DFT results

[HSE06 hybrid DFT] monoclinic HfO2, carbon interstitial defect, total magnetic moment 1 μB for q = -1 and 0 μB for q = -2, metastable configuration at q = -1 (remark: one charge is never the lowest (negative U); such values missed their lab check): relaxation energy (charge -1, from the geometry of charge -2) = 1.13 eV, Huang Rhys factor (charge -1, from the geometry of charge -2) = 34, effective phonon energy (charge -1, along the -1/-2 configuration coordinate) = 28 meV, relaxation energy (charge -2, from the geometry of charge -1) = 1.17 eV, Huang Rhys factor (charge -2, from the geometry of charge -1) = 30, effective phonon energy (charge -2, along the -1/-2 configuration coordinate) = 33 meV